First-principles data

HgPbBeSe3 (space group Cm, #8) | TM (remark: doubtful: it includes the strain energy of another functional's geometry) | formation energy per atom -0.32 eV/atom
InCr2VB4 (space group Pmmm, #47) | GGA-PBEsol | formation energy per atom -0.45 eV/atom
Ag2BaGeSSe3 (space group P1, #1) | HSE | formation energy per atom -0.86 eV/atom
Hf4Mo (space group C2/m) | RPA@r2SCAN | formation energy per atom 0.05 eV/atom
phosphoryl bromide (space group Aem2, #39) | MS1 (remark: doubtful: it includes the strain energy of another functional's geometry) | formation energy per atom -0.83 eV/atom [experimental value: POBr3 (Pnma): formation enthalpy -458 kJ/mol (298 K)]
BiIn4As2Sb (space group P-4m2, #115) | GGA-PBEsol | formation energy per atom -0.07 eV/atom
AlZnNi4Zr2 (space group P-3m1, #164) | GGA-PBEsol | formation energy per atom -0.54 eV/atom
TiSn2HfS8 (space group C2/m, #12) | r²SCAN | formation energy per atom -1.02 eV/atom
Zn2Ge2As3P (space group C2, #5) | GGA-PBEsol | formation energy per atom -0.15 eV/atom
Pb2SeS3 (space group Pmc2_1, #26) | GGA-PBEsol | formation energy per atom -0.33 eV/atom
Pt2WMoNbSi6 (space group P1, #1), P1 site ordering, fraction of unlike pairs = 100% | HSE (remark: doubtful: it includes the strain energy of another functional's geometry) | formation energy per atom -0.35 eV/atom
Ag2Pd5Sb (space group I4/mmm, #139) | GGA-PBEsol | formation energy per atom -0.25 eV/atom
NbSbO5 (space group P4/nmm, #129) | HSE | formation energy per atom -1.94 eV/atom
Pt3CoNb4Ge4 (space group Pm, #6) | r²SCAN | formation energy per atom -0.55 eV/atom
SrPbMo2O8 (space group I-4) | HSE | formation energy per atom -2.22 eV/atom
TiCoRuNb (space group F-43m, #216) | HSE (remark: not the ground state; doubtful: it includes the strain energy of another functional's geometry) | formation energy per atom -0.56 eV/atom
Zn4SnS3Se2 (space group Imm2, #44) | vdW-DF2 (remark: doubtful: it includes the strain energy of another functional's geometry) | formation energy per atom -0.70 eV/atom
AlCu2Co2Rh (space group Imm2, #44) | GGA-PBEsol | formation energy per atom 0.02 eV/atom
Al2FeVMn2Ti2 (space group P-4m2, #115) | r²SCAN (remark: doubtful) | formation energy per atom -0.26 eV/atom
Ga2CuGeO5 (space group P3m1) | BEEF-vdW (remark: doubtful: it includes the strain energy of another functional's geometry) | formation energy per atom -1.14 eV/atom
InAlCu10 (space group P-62m, #189) | vdW-DF-cx | formation energy per atom -0.05 eV/atom
NiCoFe5 (space group Cm, #8) | optB88-vdW (remark: doubtful: it includes the strain energy of another functional's geometry) | formation energy per atom 0.00 eV/atom
PbSb3 (space group R-3m, #166) | GGA-PBEsol | formation energy per atom 0.03 eV/atom
Ta3Pt2 (space group I4/mmm) | r²SCAN | formation energy per atom -0.53 eV/atom
EuS2 (space group P2_1/c, #14) | PET-OMat-S (machine-learned potential) | formation energy per atom -1.44 eV/atom
AgPd2Mg (space group Fm-3m, #225) | RPA@r2SCAN | formation energy per atom -0.46 eV/atom
SiZr2N (space group Immm, #71) | MACE-MPA-0 (machine-learned potential) | formation energy per atom -0.73 eV/atom
Al4Fe5Si (space group P4/mmm, #123) | PET-OMat-S (machine-learned potential) | formation energy per atom -0.38 eV/atom
Co6MoW (space group P-6m2, #187) | LAK (remark: doubtful: it includes the strain energy of another functional's geometry) | formation energy per atom 0.33 eV/atom
Ga2In2STe3 (space group P3m1, #156) | DFT-LDA (remark: doubtful: it includes the strain energy of another functional's geometry) | formation energy per atom -0.35 eV/atom
Co2RhCdC (space group P4/mmm, #123) | SevenNet-0 (machine-learned potential) | formation energy per atom 0.00 eV/atom
AuAg (space group Pmma, #51) | DFT-LDA | formation energy per atom -0.05 eV/atom [experimental value: Ag0.5Au0.5 (alloy, Fm-3m): formation enthalpy -0.95 kcal/mol (solid solution)]